compound	symmetry	case	functional	remark	result
gaseous SiHCl2OC(CH3)(CHC(CH3)(O))	-	-	ωB97X-D3(BJ)	-	net dipole moment 7.46 D
aqueous cleavage of the Si-O bond of SiH(OSiH3)2-OSiH3 (a cluster model of hydrogen silsesquioxane) by acid hydrolysis with H3O⁺	-	3 further explicit waters, etchant at 1 mol/L, associative path	ωB97M-V/SMD//B3LYP-D4	this method missed its lab check; the change with temperature is unreliable; probably too high, as the hydronium must stay beside the bond	ΔG‡(80 °C, largest rise from reactants or any earlier minimum) 101.7 kJ/mol; per-bond log10 TST rate (rate in s⁻¹) for 1 M etchant at T = 80 °C -2.2; ΔG‡(160 °C, largest rise from reactants or any earlier minimum) 118.6 kJ/mol; per-bond log10 TST rate (rate in s⁻¹) for 1 M etchant at T = 160 °C -1.3
rocksalt TaC	-	point defect Si_Ta	RPBE	not checked against measurements	Ω_rel -3.3 Å^3; rate of change of formation energy with (001) in-plane biaxial tensile strain 106 meV/%; slope of defect formation energy vs. axial tensile strain, uniaxial stress in the [100] direction 45 meV/%
hydroxylated monoclinic ZrO2(-111), with 4.5 bridging OH per nm²	-	reaction O-H* + Ru(EtCp)2 → O-Ru(EtCp)* + EtCpH (Ru(EtCp)2 = bis(ethylcyclopentadienyl)ruthenium) at a full inhibitor layer of butylphosphonic acid (bound by BuPO3H2 + OH* → PC4H10O3* + H2O; 4.5 per nm²), less one molecule per cell,, 1.33 nm² cell, gas at 10 Pa	transition-state theory on ωB97M-V//r2SCAN+rVV10	not checked against measurements; from a constrained structure, not a true saddle; the reference layer relaxed to a lower form; with estimated vibrations	log10 of the rate constant from the adsorbed state in s⁻¹ at 250 °C -41.1
rock-salt Al0.67Sc0.33N with 6.25% Ti substitution and 2.08% compensating cation vacancies (both per cation site)	-	stress-free, one quasi-random Al28Sc16Ti3N48 cell	r2SCAN+rVV10	-	volume per cation site 18.88 Å^3
amorphous InGaZnO4 generated with a cooling rate of 270 K/ps	-	O atom (neighbours Ga at 1.92 Å (which has 4 O), In at 2.19 Å (3 O), In at 2.34 Å (5 O), In at 2.40 Å (6 O); 2.75 Å from the defect) at an O vacancy holding one H (charge 0; as H on metal; the missing O was bonded to 2 In and 2 Zn; nearest metals Zn at 1.9 Å, In at 2.0 Å, In at 2.5 Å, Zn at 2.8 Å and In at 3.5 Å)	HSE06 on r2SCAN geometries	not checked against measurements; a learned potential made the glass; this form is never the stable one in HSE06	isotropic component of the ¹⁷O hyperfine tensor -30.9 MHz; principal ¹⁷O hyperfine coupling constant of smallest magnitude -20.2 MHz; intermediate-magnitude principal value of the ¹⁷O hyperfine tensor -20.4 MHz; principal ¹⁷O HFCC (largest in magnitude) -52.1 MHz
gas-phase reaction SnCl3(NHEt) → SnCl3(NH2) + C2H4	-	-	transition-state theory on CCSD(T)//PBE0-D3(BJ)	not checked against measurements	log10 of the high-pressure-limit unimolecular rate constant k∞ in s⁻¹ at 200 °C -17.3; log10 of the high-pressure-limit unimolecular rate constant k∞ in s⁻¹ at 300 °C -11.9; log10 of the high-pressure-limit unimolecular rate constant k∞ in s⁻¹ at 400 °C -8.1
gas-phase reaction ZrMe4 → ZrMe3 + Me	-	-	a collision-limit estimate on ωB97M(2)//PBE0-D3(BJ)	not checked against measurements	log10 of an upper bound on the high-pressure rate constant in s⁻¹ at 200 °C -16.2; log10 of an upper bound on the high-pressure rate constant in s⁻¹ at 300 °C -10.1; log10 of an upper bound on the high-pressure rate constant in s⁻¹ at 400 °C -5.8
V4P3 (vanadium phosphide)	#63	-	r2SCAN+rVV10//rev-vdW-DF2	not checked against measurements	harmonic Gibbs free energy of formation at 200 °C from solid V and black phosphorus -0.914 eV atom⁻¹; harmonic Gibbs free energy of formation at 300 °C from solid V and black phosphorus -0.906 eV atom⁻¹; harmonic Gibbs free energy of formation at 400 °C from solid V and black phosphorus -0.898 eV atom⁻¹
amorphous InZnO_x (In/Zn = 1/1)	-	O atom (bonded to 3 In and 1 Zn; 3.67 Å from the defect) at an O vacancy holding one H (charge -1; as H on metal; the missing O was bonded to 1 In and 3 Zn; nearest metals Zn at 1.8 Å, Zn at 2.1 Å, In at 2.2 Å, Zn at 2.4 Å and Zn at 3.3 Å)	LAK on r2SCAN geometries	such values missed their lab check; a learned potential made the glass; it may ionize in a larger cell; metals trap two of the electrons, and in HSE06 such forms are almost never as stable as charge +1	¹⁷O C_Q 2.48 MHz
Ce-doped m-ZrO2 (P21/c), 6.25 cat% Ce	-	clamped to the polar phase's (001) plane at 0% biaxial strain, in its own lowest orientation, one quasi-random Zr30Ce2O64 cell	r2SCAN+rVV10	not checked against measurements	energy relative to the polar orthorhombic Pca2_1 film -16.3 meV per formula unit
amorphous mixed oxide of indium, gallium and zinc in the atomic proportions 1:3:2	-	O atom (bonded to 2 Ga and 1 Zn; 2.49 Å from the defect) at an O vacancy holding one H (charge -1; as H on metal; the missing O was bonded to 2 Ga and 1 Zn; nearest metals Zn at 1.2 Å, Ga at 1.8 Å, Ga at 2.2 Å, Zn at 3.1 Å and Zn at 3.6 Å)	HSE06 on r2SCAN geometries	such values missed their lab check; a learned potential made the glass; metals trap two of the electrons, and in HSE06 such forms are almost never as stable as charge +1; includes a lasting rearrangement of the glass	¹⁷O C_Q 6.13 MHz
gas-phase ion-pair formation e⁻ + SiHMe(OEt) → SiHMe⁻ + OEt⁺ (rearranged) + e⁻	-	-	r2SCAN-D4//ωB97X-D3(BJ)	not checked against measurements	thermochemical reaction threshold ΔE(0 K) 9.33 eV
gas-phase reaction W(vtms)(CO)5 → W(CO)5 + SiMe3(vinyl)	-	vtms: vinyltrimethylsilane	a collision-limit estimate on ωB97M(2)//PBE0-D3(BJ)	not checked against measurements	log10 of an upper bound on the high-pressure rate constant in s⁻¹ at 200 °C 1.9; log10 of an upper bound on the high-pressure rate constant in s⁻¹ at 300 °C 5.0; log10 of an upper bound on the high-pressure rate constant in s⁻¹ at 400 °C 7.2
gas-phase dissociation Mo(NtBu)2Br2⁻ → Mo(NtBu)2Br + Br⁻	-	-	ωB97M-V//ωB97X-D3(BJ)	not checked against measurements	dissociation energy (T = 0 K) 2.15 eV
gaseous PBr	-	name: phosphorus monobromide	B2GP-PLYP-D3(BJ)//ωB97X-D3(BJ)	not checked against measurements	vertical ionization energy 9.04 eV; adiabatic ionisation energy 8.94 eV; electron affinity (vertical) 1.05 eV; adiabatic electron affinity E_ea 1.20 eV; vertical photodetachment energy of the anion 1.29 eV